DFT results

r²SCAN+rVV10 gives C$_{6}$H$_{14}$Cl$_{2}$N$_{2}$O$_{2}$Zn in P$\bar{1}$ an electrons per atom (filled shells, C 2p) of 2.9, a band centre from the valence band top (filled shells, C 2p) of -4.20 eV, an electrons per atom (filled shells, O 2p) of 4.4, a band centre from the valence band top (filled shells, O 2p) of -3.99 eV, an electrons per atom (filled shells, Cl 3p) of 5.7 and a band centre from the valence band top (filled shells, Cl 3p) of -1.22 eV.